A C atom (bonded to 3 C and N; C-C 1.52 to 1.53 Å, C-N 1.53 Å) of intact adsorbed SiH2(NHtBu)2 on pristine NiSi(010) in the Pnma setting with b as the smallest lattice parameter (coverage 0.44 per nm²) was studied in RPBE ΔSCF on r2SCAN+rVV10 geometries (remark: its lab check passed, but had no case like this; the thin slab distorts; the surface is metastable, as it has a lower form), where its BE(C 1s) relative to the Fermi edge with single-line experimental calibration equals 286.63 eV.
A Si atom (bonded to 4 O at 1.59 to 1.80 Å; 2.7 Å from the defect's centre; 4.5 Å into the amorphous SiO2 from the interface) at an O vacancy (charge +2; 5.7 Å into the amorphous SiO2 from the interface) in a stack of orthorhombic Hf<sub>0.5</sub>Zr<sub>0.5</sub>O<sub>2</sub>(100)/amorphous SiO<sub>2</sub> stack was studied in HSE06 ΔSCF (remark: atoms' shifts narrowly missed their lab check; one small model of the interface; the alloy is an ordered stand-in; includes a wider rearrangement of the stack; the frozen core made Si's shifts 12% too large in test molecules), where its Si 2p core-level shift (CLS) referenced to the same atom in the defect-free cell equals 1.31 eV.